r2SCAN run on Nb4InC2Se in P-6m2 finished: bulk modulus B0 = 173 GPa
r2SCAN run on Sr(BF4)2 in C2/m finished: bulk modulus B0 = 50 GPa
r2SCAN run on Ti4GeC2S in P-6m2 finished: bulk modulus B0 = 174 GPa
r²SCAN+rVV10 run on Sr3Ni in Cmcm finished: bulk modulus B0 = 19 GPa
r2SCAN run on Ag6F5 in C2/m finished: bulk modulus B0 = 78 GPa
r2SCAN run on Pb2NbO2(SeO3)2Cl in P21 finished: bulk modulus B0 = 37 GPa
r2SCAN run on Y2PtAl8 in P4/mmm finished: bulk modulus B0 = 94 GPa
r2SCAN run on CaTiN2 in Pna21 finished: bulk modulus B0 = 117 GPa
r2SCAN run on TbMn2Si2 in I4/mmm finished: bulk modulus B0 = 83 GPa
r2SCAN run on ErFe4B in P6/mmm finished: bulk modulus B0 = 157 GPa
r2SCAN run on CuAu5Zn4 in P4/mmm finished: bulk modulus B0 = 140 GPa
r2SCAN run on CoPd4Pt in C2/m finished: bulk modulus B0 = 193 GPa
r2SCAN run on HfZrRuIr in F-43m finished: bulk modulus B0 = 197 GPa
r²SCAN+rVV10 run on V(CN2)F in Cmcm finished: bulk modulus B0 = 48 GPa
r2SCAN run on Zr2Zn3In3 in Pmmm finished: bulk modulus B0 = 99 GPa
r2SCAN run on HoCu2Si2 in I4/mmm finished: bulk modulus B0 = 128 GPa
r2SCAN run on Sr(SCN)2 (strontium thiocyanate) in C2/c finished: bulk modulus B0 = 27 GPa
r2SCAN run on CaMnCoSi2 in I-4m2 finished: bulk modulus B0 = 88 GPa
r2SCAN run on Ni2PdCu9 in P4/mmm finished: bulk modulus B0 = 175 GPa
r2SCAN run on ScHfPtZn in F-43m finished: bulk modulus B0 = 136 GPa
r²SCAN+rVV10 run on La8PTe4S3 in R-3m finished: bulk modulus B0 = 70 GPa
r2SCAN run on TlCuHfSe3 in Cmcm finished: bulk modulus B0 = 42 GPa
r²SCAN+U run on CoU2O6 in P321 finished: bulk modulus B0 = 151 GPa
r2SCAN run on Sc2HfS5 in Cmcm finished: bulk modulus B0 = 66 GPa